DFT results

Compound & Space group & Case & Theory & Remark & Hole mass (harmonic mean over directions) [m_e] \\
\hline
CuHg2AlSe4 & Pmn21 & - & r2SCAN & doubtful: the gap is so narrow that the bands may be inverted & 0.123 \\
tetragonal BaCaZnN$_{2}$ & I4mm, tetragonal & - & HSE06 & doubtful & 0.695 \\
monoclinic ZrPtSSe$_{3}$ & Pm, monoclinic & 2D slab, layer count 2 & rVV10 & - & 0.658 \\
tetragonal ScAsS$_{4}$ & I-4, tetragonal & - & MVS & - & 1.986 \\